Compound	System	Method	Remark	Result
interstitial-type N defect near the boundary of a SiO₂ layer on Si₃N₄	depth of 1.2 Å in amorphous SiO₂ from interface 1, 1 N neighbor(s) in charge state +3, 3 Si neighbor(s) in charge state -3	HSE06	one site in one model; its rebonding leaves an atom further out short of a bond	net spin moment (charge state +3) 0.00 μB; length of the N atom's shortest bond, to N (charge state +3) 1.088 Å; intrinsic atomic orbital (IAO) charge of the N atom (charge state +3) 0.22 e
isolated Co atom dissolved interstitially in an amorphous Si-rich SiN:H dielectric (H atomic fraction 13%)	net charge +2, mean of per-cell minimum-energy sites	r2SCAN	the glass is a bond-switching model; charge or spin leaves the guest in some cells	net spin moment 2 μB
Ga substituting for As near the interface of HfO₂ on GaAs(110)	d = 3.1 Å from interface 1 on the GaAs side, upper GaAs (110) face contacting HfO₂, 4×Ga coordination	HSE06	one site in one model	net spin moment (charge state -2) 0.00 μB; length of the Ga atom's shortest bond, to Ga (charge state -2) 2.365 Å; intrinsic atomic orbital (IAO) charge of the Ga atom (charge state -2) -0.38 e
O vacancy with added Se near the amorphous Al₂O₃/amorphous InGaZnO₄ interface	at a depth of 0.2 Å in amorphous InGaZnO₄ from interface 1	HSE06	one site in one model; the passivant doesn't stay bonded at the defect; its depth differs with its charge	net spin moment (charge state +5) 1 μB; length of the Se atom's shortest bond, to O (charge state +5) 1.693 Å; intrinsic atomic orbital (IAO) charge of the Se atom (charge state +5) 1.32 e; largest Hirshfeld spin of one atom, on Se (charge state +5) 0.57 μB
V on Si's site with added H near the interface of nitrided SiO2 on the polar faces of 4H-SiC	3.1 Å into the 4H-SiC from interface 1 (4H-SiC Si face (0001), SiO₂ nitrided)	HSE06	one site in one model	net spin moment (charge state +1) 1 μB; largest Hirshfeld spin of one atom, on V (charge state +1) 0.90 μB
N_O-H complex near the a-HfO₂/a-In₃GaZn₂O₈ interface	at a depth of 0.5 Å in amorphous In₃GaZn₂O₈ from interface 1	HSE06	one site in one model; the passivant doesn't stay bonded at the defect	net spin moment (charge state +4) 2 μB; largest Hirshfeld spin of one atom, on N (charge state +4) 1.27 μB
Si vacancy near the HfO₂/Si(001) interface	8.5 Å into the Si from interface 2, the lower (001) face of Si against HfO2, at a site bonded to 4 Si	HSE06	one site in one model	net spin moment (charge state -1) 1 μB; shortest distance across the vacancy, Si-Si (charge state -1) 2.70 Å; largest Hirshfeld spin of one atom, on Si (charge state -1) 0.41 μB
a Ge dangling bond (backed by three O) near the interface of GeO2 on Ge(110)	2.0 Å into the amorphous GeO2 from interface 2	HSE06	one site in one model	net spin moment (charge state +1) 0.00 μB; length of the Ge atom's shortest bond, to O (charge state +1) 1.696 Å; intrinsic atomic orbital (IAO) charge of the Ge atom (charge state +1) 1.62 e
Y on Hf's site near the interface of amorphous HfO2 on amorphous InGaZn4O7	0.7 Å into the amorphous HfO2 from interface 1, at a site bonded to 5 O	HSE06	one site in one model	net spin moment (charge state 0) 1 μB; length of the Y atom's shortest bond, to O (charge state 0) 2.127 Å; intrinsic atomic orbital (IAO) charge of the Y atom (charge state 0) 1.18 e; largest Hirshfeld spin of one atom, on O (charge state 0) 0.68 μB
O vacancy with added F near the interface of monoclinic HfO₂(001) on amorphous SiO₂	distance to interface 1 = 1.5 Å, in m-HfO₂	HSE06	one site in one model	net spin moment (charge state -1) 0.00 μB; length of the F atom's shortest bond, to Hf (charge state -1) 2.146 Å; intrinsic atomic orbital (IAO) charge of the F atom (charge state -1) -0.50 e
free-standing 2H-MoSe₂ monolayer with an adsorbed Ge atom	-	HSE06	may be a broken-symmetry spin state; such sites, shapes and spins missed their lab check	net spin moment (charge -1) 1 μB
one Br atom on free-standing graphene with a divacancy rebuilt as three pentagons and three heptagons	at the transition state for passing through	rev-vdW-DF2 on r²SCAN+rVV10 geometries	bonds of the sheet break open	net spin moment 0.00 μB
single N atom on free-standing monolayer 1H-MoS₂ with O substituting one S in the top layer	saddle-point configuration for penetration	rev-vdW-DF2 on r²SCAN+rVV10 geometries	-	net spin moment 1 μB
V_O near the Al₂O₃/In₀.₅Ga₀.₅As(001) interface (As-terminated In₀.₅Ga₀.₅As)	1.3 Å into the amorphous Al2O3 from interface 2, the lower As-terminated (001) face of In0.5Ga0.5As against Al2O3, at a site bonded to 3 Al	HSE06	one site in one model	net spin moment (charge state +1) 1 μB; shortest distance across the vacancy, Al-Al (charge state +1) 3.04 Å; largest Hirshfeld spin of one atom, on Al (charge state +1) 0.32 μB
O-vacancy center plus extra H in the near-interface region of the Si₄O₅N₂/Si(001) structure	at a depth of 1.5 Å in amorphous Si₄O₅N₂ from interface 1	HSE06	one site in one model; the passivant doesn't stay bonded at the defect; its rebonding leaves an atom further out short of a bond	net spin moment (charge state 0) 1 μB; length of the H atom's shortest bond, to Si (charge state 0) 1.488 Å; intrinsic atomic orbital (IAO) charge of the H atom (charge state 0) -0.18 e; largest Hirshfeld spin of one atom, on Si (charge state 0) 0.40 μB
Si vacancy near the Si₂N₂O/Si(001) interface	Si side of interface 2, 9.0 Å in, site bound to 4 Si	HSE06	one site in one model; the defect moves or rebonds away from this site	net spin moment (charge state -2) 0.00 μB; shortest distance across the vacancy, Si-Si (charge state -2) 2.48 Å
P on Si's site with added H near the interface of HfO2/SiO2 on Si(001)	3.1 Å into the Si from interface 1, the upper (001) face of Si against SiO2	HSE06	one site in one model; the passivant doesn't stay bonded at the defect	net spin moment (charge state 0) 0.00 μB
interstitial H near the interfaces of Hf₀.₅Zr₀.₅O₂ over SiO₂ on Si(001)	0.7 Å into a-SiO₂ from interface 2 (first SiO₂-Hf₀.₅Zr₀.₅O₂ interface), bonded to 1 O for q = +1, to 1 Hf for q = -1	HSE06	one site in one model; its depth differs with its charge	net spin moment (charge state -1) 0.00 μB; length of the H atom's shortest bond, to Hf (charge state -1) 1.820 Å; intrinsic atomic orbital (IAO) charge of the H atom (charge state -1) -0.28 e
an O vacancy near the interface of orthorhombic Hf0.5Zr0.5O2(100) on amorphous Al2O3	2.8 Å into the orthorhombic Hf0.5Zr0.5O2 from interface 2, at a site bonded to 2 Hf + 2 Zr	HSE06	one site in one model	net spin moment (charge state +2) 0.00 μB; shortest distance across the vacancy, Hf-Zr (charge state +2) 3.80 Å
V_In near the Al₂O₃/In-terminated InP(001) interface	interface 1 (Al₂O₃ on the upper cation-terminated (001) face of InP), 0.2 Å into InP, bonded to 3 O + 2 P	HSE06	one site in one model	net spin moment (charge state 0) 1 μB; shortest distance across the vacancy, O-P (charge state 0) 1.64 Å; largest Hirshfeld spin of one atom, on P (charge state 0) 0.68 μB
N vacancy close to the Si(111)/Si₃N₄ interface	a-Si₃N₄ side, 4.5 Å from interface 1, site with 3 Si nearest neighbors	HSE06	one site in one model	net spin moment (charge state -1) 0.00 μB; shortest distance across the vacancy, Si-Si (charge state -1) 2.37 Å
O vacancy with added H near the amorphous ZrO₂/amorphous Al₂O₃ interface	at a depth of 5.4 Å in amorphous ZrO₂ from interface 1	HSE06	one site in one model	net spin moment (charge state +1) 0.00 μB; length of the H atom's shortest bond, to Zr (charge state +1) 2.087 Å; intrinsic atomic orbital (IAO) charge of the H atom (charge state +1) -0.31 e
O vacancy in the interface region of SiO₂ on relaxed Si₀.₂₅Ge₀.₇₅(001)	a-SiO₂ side, 3.1 Å from interface 1, site with 2 Si nearest neighbors	HSE06	one site in one model	net spin moment (charge state +1) 1 μB; shortest distance across the vacancy, Si-Si (charge state +1) 4.22 Å; largest Hirshfeld spin of one atom, on Si (charge state +1) 0.67 μB
extra hydrogen atom in an interstitial position near the boundary between Al₂O₃ (amorphous) and In₂O₃(001) (bixbyite)	2.3 Å into bixbyite In₂O₃ from interface 1, bonded to 1 O in charge state +1 and to 2 In in charge state -1	HSE06	one site in one model; its depth differs with its charge	net spin moment (charge state -1) 0.00 μB; length of the H atom's shortest bond, to In (charge state -1) 1.854 Å; intrinsic atomic orbital (IAO) charge of the H atom (charge state -1) -0.22 e